Simulation summary

CsIrTeO6 [Imma] by r²SCAN → principal component of the electric field gradient at the iridium site -31.4 ×10²¹ V/m², iridium electric field gradient (EFG) asymmetry parameter 0.36
NbPtGa2 [P4/mmm] by r²SCAN → principal component of the electric field gradient at the platinum site 19.9 ×10²¹ V/m², platinum electric field gradient (EFG) asymmetry parameter 0.00
TaMnIrPt [Pmmm] by r²SCAN → principal component of the electric field gradient at the iridium site -2.87 ×10²¹ V/m², iridium electric field gradient (EFG) asymmetry parameter 0.43, Ir NQCC (absolute value) 56.5 MHz, highest Ir NQR frequency 29.1 MHz
Ta2Ir2InSb [I-42d] by r²SCAN → principal component of the electric field gradient at the iridium site 8.17 ×10²¹ V/m², iridium electric field gradient (EFG) asymmetry parameter 0.93